monoclinic (P21/c) Hf0.5Zr0.5O2 with Ba on 3.12% of the cation sites and compensating vacancies on 1.56% of the O sites, clamped to the polar phase's (001) plane at +3% biaxial strain, in its own lowest orientation, one quasi-random Zr16Hf15BaO63 cell | r2SCAN+rVV10 | mean net Bader charge of Ba 1.54 e | mean net Bader charge of Hf 2.72 e | mean net Bader charge of Zr 2.68 e | mean net Bader charge of O -1.35 e